Calculated properties

MnZrSe4 in C2/m, 600 K | r2SCAN+rVV10 (remark: metallic, and in good metals electrons carry most of the heat; the lattice part leaves out scattering by electrons, so may be too high) | lattice thermal conductivity 2.0 W/m-K | κ_lat without phonon-isotope scattering 2.0 W/m-K | lattice thermal conductivity at a grain size of 100 nm 1.6 W/m-K | phonon thermal diffusivity 1.2 mm²/s | CV/V 1.74 MJ/(m³ K) | heat-capacity-weighted mean anharmonic linewidth relative to frequency (%) 5.5
Zn2Sc2O5 in R3m, at 300 K | DFT-r2SCAN | lattice thermal conductivity 11 W/m-K | κ_lat without phonon-isotope scattering 11 W/m-K | lattice thermal conductivity at a grain size of 100 nm 7.2 W/m-K | phonon thermal diffusivity 4.0 mm²/s | CV/V 2.68 MJ/(m³ K) | heat-capacity-weighted mean anharmonic linewidth relative to frequency (%) 2.6